Simulation summary

- RuNF₂ (Cc, no. 9): r2SCAN+rVV10 energy of formation -1.15 eV per atom
- Ti₂Ni₃Bi₃ (Cm, no. 8): r2SCAN+rVV10 energy of formation -0.25 eV per atom
- VO (Pmmn): DFT-HSE06 energy of formation -2.48 eV per atom [measured: VO (face-centred cubic, Fm-3m): formation enthalpy = -431.8 kJ/mol (298 K)]
- ZnTiN₂ (P3m1, no. 156): DFT-r2SCAN energy of formation -1.02 eV per atom
- Y₄TiSb₅ (P-3m1, no. 164): r2SCAN+rVV10 energy of formation -1.11 eV per atom
- V₃BC₂ (C2, no. 5), no spin: DFT-r2SCAN energy of formation -0.68 eV per atom
- sinhalite (MgAlBO₄): DFT-r2SCAN energy of formation -3.03 eV per atom
- AgCuPO₄ (C2/m, no. 12): r2SCAN+rVV10 energy of formation -1.51 eV per atom
- Sn4As2Se (R-3m): r2SCAN+rVV10 energy of formation -0.17 eV per atom
- half-Heusler ScNiSb (F-43m): DFT-r2SCAN energy of formation -0.99 eV per atom
- LaMnF₆ (P2₁/m, no. 11): r2SCAN+U energy of formation -3.62 eV per atom
- Be₃N₂ (Cmc2₁, no. 36): DFT-r2SCAN energy of formation -1.00 eV per atom [measured: Be3N2 (Ia-3): formation enthalpy = -134.5 kcal/mol (298 K)]
- Zr₃N₄ (Pnma, no. 62): DFT-r2SCAN energy of formation -1.77 eV per atom
- Y4B3 (C2/m): DFT-r2SCAN energy of formation -0.35 eV per atom
- VFeSn (Cm): DFT-r2SCAN energy of formation 0.16 eV per atom
- Zn₂Ni₂O₅ (C2/m, no. 12): r2SCAN+U energy of formation -1.28 eV per atom
- SnB6Se8 (P-3m1): r2SCAN+rVV10 energy of formation -0.24 eV per atom
- Ti₇CrAl₄N₄ (P6₃mc, no. 186): DFT-r2SCAN energy of formation -1.18 eV per atom
- HfMoO5 (Pnma): DFT-r2SCAN energy of formation -2.79 eV per atom
- Y₂CoVN₄ (P2₁/c, no. 14), no spin: DFT-r2SCAN energy of formation -1.25 eV per atom
- Mn₃Zn₂Ge₅ (P2₁/m, no. 11): DFT-r2SCAN energy of formation -0.03 eV per atom
- MgSb₅ (P3m1, no. 156): r2SCAN+rVV10 energy of formation -0.11 eV per atom
- FeScAlVN₄ (Pc, no. 7): DFT-r2SCAN energy of formation -1.21 eV per atom
- PbGeTe₂ (Fd-3m, no. 227): r2SCAN+rVV10 energy of formation -0.23 eV per atom